* Pb3Ge5 (Cm): BLYP N(E) within ~0.2 eV of EF 0.386 states/eV per atom
* LaPdSb2 (P4/nmm, No. 129): DFT (PBEsol) N(E) within ~0.2 eV of EF 0.667 states/eV per atom
* BeFeNi2 (P4/mmm, No. 123), +0.75% (001) biaxial strain: optB88-vdW N(E) within ~0.2 eV of EF 0.534 states/eV per atom, spin polarization near the Fermi level -22.99 %, largest local magnetic moment (spin contribution) 2.642 μB
* Nb2CrN3 (P-6m2), at 4 GPa: DFT (PBE) N(E) within ~0.2 eV of EF 0.447 states/eV per atom